DFT results

Task: estimate the r2SCAN+rVV10 result for a two-dimensional crystal of SnAt2 (P63mc, no. 186) (1-layer slab).
Answer: average electron effective mass 0.20 m0

Task: estimate the r²SCAN result for BaHSeBr (Cmc21, no. 36) (remark: doubtful).
Answer: average electron effective mass 0.77 m0

Q: What does GGA-PBEsol give for MgCd2ZnO4 (C2/m)?
A: The average electron effective mass is 0.17 m0.

Q: What does r²SCAN give for rutile TiO2 (remark: doubtful)?
A: The average electron effective mass is 0.89 m0.
Experiment gives TiO2 (anatase, I41/amd) an electron mass of 1 m_e (single crystal).